First-principles data

* Si<sub>2</sub>N<sub>2</sub>O (disilicon dinitride oxide) [#36], Al<sub>Si</sub> defect, charge 0, spin 1/2, about C1 symmetry, nucleus: O with 2 Si at 1.61 to 1.64 Å, 2.64 Å from the atom with the most spin: r²SCAN on HSE06 geometries ¹⁷O NQCC -4.81 MHz, local spin population from Voronoi analysis 0.027 electrons
* InGaZnO4 [P2/m], Ga on Zn's site next to N on O's site, Ga and Zn ordered in rows, charge +1, spin 1/2, on the O site with 2 Ga and 2 Zn at a mean 2.03 Å, about Cs symmetry, nucleus: O with 2 Ga at 1.89 to 2.17 Å and 2 Zn at 1.96 to 1.99 Å, 2.79 Å from the atom with the most spin, mean of 2 alike: HSE06 (remark: the sign means little, as η is near 1) ¹⁷O NQCC 2.53 MHz, nuclear quadrupole coupling asymmetry η 0.97